Calculated properties

According to PET-MAD-S 1.6 (machine-learned potential), Cs<sub>4</sub>PtPdF<sub>12</sub> (R-3m, rhombohedral) has a Hill-averaged shear modulus G<sub>H</sub> of 12.87 GPa, a Young's modulus (Voigt–Reuss–Hill average) of 31.16 GPa, an elastic constant C<sub>11</sub> of 35.82 GPa, an elastic constant C<sub>12</sub> of 8.74 GPa, an elastic constant C<sub>13</sub> of 9.77 GPa and an elastic constant C<sub>33</sub> of 33.19 GPa.
According to DFT-PBEsol, Cd4HgS5 (P3m1) (P3m1 order with 10% unlike pairs) has a computed minimum direct energy gap of 0.389 eV.
At the vdW-DF-C09 level, KLiNb2S6 (R32) (remark: doubtful: it includes the strain energy of another functional's geometry) shows a formation enthalpy of -1.2 eV/atom.
According to DFT-PBE, RuVCN (P3m1) (remark: doubtful: it includes the strain energy of another functional's geometry) has a formation enthalpy of -0.3 eV/atom.